DFT results

Task: estimate the PBEsol result for InAlAsSb (P21/m).
Answer: avg. NN distance at the As site (5 neighbors) 2.597 Å

Task: estimate the r2SCAN result for AuSi4As2 (C2/m).
Answer: avg. NN distance at the As site (5 neighbors) 2.586 Å